| compound | system | theory | result |
|---|---|---|---|
| reactant complex of the gas-phase protolysis TiCp(OH)2Cl + H2O → TiCp(OH)3 + HCl | singlet spin state | ωB97X-D3(BJ) | relative entropy at 298 K and 1 bar (vs. separated reactants) -139.5 J/(mol K); net charge of the first reactant fragment from Hirshfeld population analysis -0.04 e |
| reactant complex of the gas-phase ligand exchange Ir(Me-amd)(CO)2 + AlCl3 → IrCl(CO)2 + Al(Me-amd)Cl2 | singlet; Me-amd: N,N'-dimethylacetamidinate | ωB97X-D3(BJ) | relative entropy at 298 K and 1 bar (vs. separated reactants) -195.1 J/(mol K); net charge of the first reactant fragment from Hirshfeld population analysis 0.37 e |
| reactant complex of the gas-phase protolysis Rh(C2H4)2Cp + CH3C(O)OH → Rh(CH3C(O)O)(C2H4)2 + CpH | singlet spin state | ωB97X-D3(BJ) | relative entropy at 298 K and 1 bar (vs. separated reactants) -171.9 J/(mol K); net charge of the first reactant fragment from Hirshfeld population analysis 0.05 e |
| the reactant complex of the gas-phase oxidative addition Ru(CH2CHCH2)2 + NH3 → RuH(CH2CHCH2)2(NH2) | singlet | ωB97X-D3(BJ) | relative entropy at 298 K and 1 bar (vs. separated reactants) -144.6 J/(mol K); net charge of the first reactant fragment from Hirshfeld population analysis -0.21 e |
| initial complex formed between MoO2I2 and H2O2 in the gas phase before protolytic cleavage to MoO2(OOH)I and HI | singlet spin state | ωB97X-D3(BJ) | relative entropy at 298 K and 1 bar (vs. separated reactants) -154.4 J/(mol K); net charge of the first reactant fragment from Hirshfeld population analysis -0.06 e |
| entrance-channel complex of the gas-phase Ga(C2H5)3 + NH2 → Ga(CH3CH)(C2H5)2 + NH3 abstraction | in the doublet electronic state | ωB97X-D3(BJ) | relative entropy at 298 K and 1 bar (vs. separated reactants) -125.9 J/(mol K); gallium–nitrogen interatomic distance for the additional bond joining the reactants 1.84 angstrom; Mayer bond order for the additional inter-reactant Ga-N bond 1.12; net charge of the first reactant fragment from Hirshfeld population analysis 0.22 e; fragment spin population of reactant 1 0.95 |
| the product complex of the gas-phase ligand exchange MoH(O)2F + SiH4 → MoH2(O)2 + SiH3F | singlet | ωB97X-D3(BJ) | relative entropy at 298 K and 1 bar (vs. separated reactants) -121.6 J/(mol K); net charge of the first reactant fragment from Hirshfeld population analysis -0.15 e |
| reactant complex of the gas-phase abstraction Rh(EtCp)(CO)2 + Cl → Rh(cyclo[C(CH2CH2)CHCHCHCH])(CO)2 + HCl | in the doublet electronic state | ωB97X-D3(BJ) | relative entropy at 298 K and 1 bar (vs. separated reactants) -121.1 J/(mol K); rhodium–chlorine interatomic distance for the additional bond joining the reactants 2.60 angstrom; Mayer bond order for the additional inter-reactant Rh-Cl bond 0.70; net charge of the first reactant fragment from Hirshfeld population analysis 0.43 e; fragment spin population of reactant 1 0.76 |
| product-side complex on the gas-phase ligand-exchange pathway from NbF5 + GeH4 to NbHF4 + GeH3F | singlet spin state | ωB97X-D3(BJ) | relative entropy at 298 K and 1 bar (vs. separated reactants) -123.3 J/(mol K); net charge of the first reactant fragment from Hirshfeld population analysis -0.22 e |
| reactant complex of the gas-phase reaction Hf(CH3)2Cp2 + HOSiH2OSiH2OH → Hf(OSiH2OSiH2OH)(CH3)Cp2 + CH4 | singlet; path: direct proton transfer from the second OH; second reactant: a molecular model of a pair of neighbouring silanols; surface modeled: silica | ωB97X-D3(BJ) | relative entropy at 298 K and 1 bar (vs. separated reactants) -179.4 J/(mol K); net charge of the first reactant fragment from Hirshfeld population analysis 0.07 e |
| reactant complex of the gas-phase abstraction Pt(MeCp)(CH3)3 + Br → Pt(MeCp)(CH2)(CH3)2 + HBr | in the doublet electronic state | ωB97X-D3(BJ) | relative entropy at 298 K and 1 bar (vs. separated reactants) -110.3 J/(mol K); platinum–bromine interatomic distance for the additional bond joining the reactants 2.52 angstrom; Mayer bond order for the additional inter-reactant Pt-Br bond 0.65; net charge of the first reactant fragment from Hirshfeld population analysis 0.40 e; fragment spin population of reactant 1 1.00 |
| the reactant complex of the gas-phase ligand exchange SiH(N(CH3)2)3 + AlCl3 → SiHCl(N(CH3)2)2 + Al(N(CH3)2)Cl2 | singlet | ωB97X-D3(BJ) | relative entropy at 298 K and 1 bar (vs. separated reactants) -200.0 J/(mol K); net charge of the first reactant fragment from Hirshfeld population analysis 0.32 e |
| product complex of the gas-phase reaction Al(N(CH3)2)3 + Si2H6 → Al(N(CH3)2)2(SiH3) + SiH3N(CH3)2 (silylation) | singlet spin state | ωB97X-D3(BJ) | relative entropy at 298 K and 1 bar (vs. separated reactants) -173.6 J/(mol K); nitrogen–silicon interatomic distance for the additional bond joining the reactants 2.28 angstrom; Mayer bond order for the additional inter-reactant N-Si bond 0.36; net charge of the first reactant fragment from Hirshfeld population analysis 0.18 e |
| product complex of the gas-phase ligand exchange Rh(hfac)(CO)2 + SiH3N(CH3)2 → Rh(N(CH3)2)(CO)2 + SiH3OC(CF3)(CHC(CF3)(O)) | singlet; hfac: hexafluoroacetylacetonate | ωB97X-D3(BJ) | relative entropy at 298 K and 1 bar (vs. separated reactants) -206.7 J/(mol K); rhodium–silicon interatomic distance for the additional bond joining the reactants 2.69 angstrom; Mayer bond order for the additional inter-reactant Rh-Si bond 0.23; rhodium–hydrogen interatomic distance for the additional bond joining the reactants 1.68 angstrom; Mayer bond order for the additional inter-reactant Rh-H bond 0.48; net charge of the first reactant fragment from Hirshfeld population analysis 0.06 e |
| prereaction complex for the ligand exchange WHF5(g) + AlH3(g) → WH2F4(g) + AlH2F(g) | singlet spin state | ωB97X-D3(BJ) | relative entropy at 298 K and 1 bar (vs. separated reactants) -166.6 J/(mol K); tungsten–aluminum interatomic distance for the additional bond joining the reactants 2.88 angstrom; Mayer bond order for the additional inter-reactant W-Al bond 0.37; hydrogen–aluminum interatomic distance for the additional bond joining the reactants 1.72 angstrom; Mayer bond order for the additional inter-reactant H-Al bond 0.37; net charge of the first reactant fragment from Hirshfeld population analysis -0.10 e |
| initial complex formed between Ta(CH3)3Cl2 and HCl in the gas phase before protolytic cleavage to Ta(CH3)2Cl3 and CH4 | singlet spin state | ωB97X-D3(BJ) | relative entropy at 298 K and 1 bar (vs. separated reactants) -109.5 J/(mol K); net charge of the first reactant fragment from Hirshfeld population analysis 0.00 e |